Computed values

gaseous MoOBr3⁺, cation of: tribromooxomolybdenum by ωB97M-V//ωB97X-D3(BJ) → spin multiplicity of the ground state 1
am-InGaZnO4, In atom (with a share of the trapped electrons; neighbours O at 2.20, 2.25, 2.26 and 2.35 Å; nearest metal Zn at 2.76 Å; 1.75 Å from the defect) at an O vacancy (charge 0; the missing O was bonded to 1 In, 1 Ga and 1 Zn; nearest metals In at 1.8 Å, Zn at 1.9 Å, Ga at 2.3 Å, In at 2.9 Å and In at 3.5 Å) by HSE06 ΔSCF on r²SCAN geometries (remark: not checked against measurements; a learned potential made the glass) → ΔEB(In 3d) with respect to the pristine-film In average -0.19 eV
zinc oxide, V_O–Cu_Zn complex, charge +1, atom: O with 1 Cu at 1.88 Å and 3 Zn at 1.93 to 1.98 Å, 1.9 Å from the defect by HSE06 ΔSCF on r²SCAN geometries (remark: such values missed their lab check) → O 1s core-level shift (CLS) referenced to the ideal bulk crystal 0.11 eV
SiI2CH3* on Si-terminated TiSi(210) (cell axes b < c < a) by r²SCAN+rVV10//rev-vdW-DF2 (remark: the same calculation in rev-vdW-DF2 missed its lab check; some starts fell apart, so it may be short-lived) → formation energy ΔEf with respect to gaseous CH4, SiH4, HI and H2 -3.14 eV
Zr-substituted perovskite SrTiO3 (1 Zr on Ti sites per 4 formula units), pseudomorphic (001) layer, equibiaxial strain 0%, crystal symmetry P1 by r²SCAN+rVV10 (remark: not checked against measurements; for one orientation of the dopants) → effective number of neighbours coordinating zirconium 6, largest deviation of Zr from its ideal lattice site 0.04 Å, average distance from Ti to its bonded neighbors 1.949 Å, shortest Ti bond length 1.856 Å, effective number of neighbours coordinating titanium 5.6, largest deviation of Ti from its ideal lattice site 0.14 Å
interstitial H near the a-Al2O3/a-InGaZn4O7 interface, depth of 1.1 Å in amorphous Al2O3 from interface 1, 1 O neighbor(s) in charge state +1, 1 Ga and 1 Zn neighbor(s) in charge state -1 by TASK (remark: one site in one model; one charge is only metastable; its depth differs with its charge; the same calculation in HSE06 missed its lab check) → Fermi level above the amorphous InGaZn4O7 VBM at which charge states +1 and -1 have equal formation energy 2.82 eV
Cl-terminated Si(111), reaction GeH4(g) + Cl* → GeH3* + HCl(g) (exchange with a surface group; the two bonds swap partners) at a surface Si atom, calculated in a cell of 1.15 square nanometers by r²SCAN+rVV10 (remark: its k-points omit Γ, so the gap may be too wide) → slab LUMO energy relative to vacuum after the reaction step (any gaseous product removed) -4.63 eV
gas-phase ion-pair formation e⁻ + GeMe3(OiPr) → GeMe2(OiPr)⁺ + CH3⁻ + e⁻ by ωB97M-V//ωB97X-D3(BJ) (remark: not checked against measurements) → thermochemical reaction threshold ΔE(0 K) 9.51 eV
a-C:H with 36 at.% H (modeled as C96H54), one NH3 molecule, most stable site in a single supercell, center 2.6 Å from the nearest unperturbed host atom, shortest guest–host distance d(H–H) = 2.43 Å by PBE0-D3(BJ) on r²SCAN+rVV10 geometries (remark: not checked against measurements; the glass is a bond-switching model; for the intact gas, which may also react with the glass) → solution energy (relative to the free gas, negative if bound) -0.51 eV
Hf(NEtMe)4 adsorbed on β-Si3N4(0001) with 6.0 OH and 6.0 NH per nm², coverage 0.67 per nm², intact by r²SCAN+rVV10 (remark: the surface is metastable, as it has a lower form; at best metastable, as a reacted form is lower in r2SCAN+rVV10) → adsorbate net charge from Bader analysis 0.13 e, adsorption-induced vacuum level shift -1.03 eV
the gas-phase dissociation TiCpBr2⁺ → TiCpBr + Br⁺ by ωB97M-V//ωB97X-D3(BJ) (remark: not checked against measurements) → E_diss at 0 K 7.44 eV
amorphous HfO2 with 6.7 OH per nm², reaction C3H9Si* + H2O → C3H10OSi + H* at a full inhibitor layer of methoxytrimethylsilane (bound by SiMe3(OMe) + H* → SiC3H9* + CH4O; 2.5 per nm²), 1.19 nm² cell, gas at 10 Pa by transition-state theory on ωB97M-V//r²SCAN+rVV10 (remark: r2SCAN+rVV10 missed its lab check on layers' densities and losses; one patch of a glass that a learned potential made; with estimated vibrations) → log10(k/s⁻¹) from the adsorbed state at 250 °C -8.1
Zn_W in the outermost atomic layer of W(100) by rev-vdW-DF2 (remark: a whole plane shifted sideways, so it may depend on the slab's size) → height of Zn relative to the top atomic plane of the clean surface 0.13 Å, displacement Δr of Zn from its nominal lattice site 0.28 Å, shortest d(Zn–W) 2.75 Å, AIM atomic charge q_Zn -0.06 e, Δr_max (host atoms) 0.26 Å
[In(NO3)2(H2O)4]⁺ in aqueous solution, octahedral, singlet, ligand bound by 2 O; ligand, in any protonation state: nitrate by ωB97M-V/SMD//B3LYP-D4 with no outer waters → lowest Wiberg bond order from In to the ligand's O 0.36, highest Wiberg bond order from In to the ligand's O 0.37, smallest WBI between In and a coordinated water molecule 0.31, highest Wiberg bond index (WBI) between In and a coordinated water molecule 0.32
amorphous InGaZnO_x (In/Ga/Zn molar ratio 1/1/2), In atom (bonded to 6 O; 3.88 Å from the defect) at an O vacancy holding one H (charge -1; as H on metal; the missing O was bonded to 3 In and 1 Zn; nearest metals Zn at 1.9 Å, In at 2.2 Å, In at 2.6 Å, In at 3.1 Å and Zn at 3.7 Å) by DFT-r2SCAN (remark: not checked against measurements; a learned potential made the glass; metals trap two of the electrons, and in HSE06 such forms are almost never as stable as charge +1; includes a lasting rearrangement of the glass; without the cell's charged background, about 0.2 eV higher per unit of positive charge; with the core hole its sign may differ) → ΔEB(In 1s, initial state) with respect to the pristine-film In average 0.15 eV, initial-state contribution to the In 1s binding energy shift, referenced to the same atom with no defect present 0.18 eV
magnesium oxide, V_O–V_Mg complex, charge +1, spin 1/2, about C4v symmetry, nucleus: Mg with 6 O at 2.00 to 2.24 Å, 2.24 Å from the atom with the most spin by DD-PBE0 on HSE06 geometries (remark: the isotropic part lacks core polarization) → ²⁵Mg Fermi contact term a_iso 5.00 MHz, magnesium-25 anisotropic HFCC b defined by A∥ = a_iso + 2b -0.93 MHz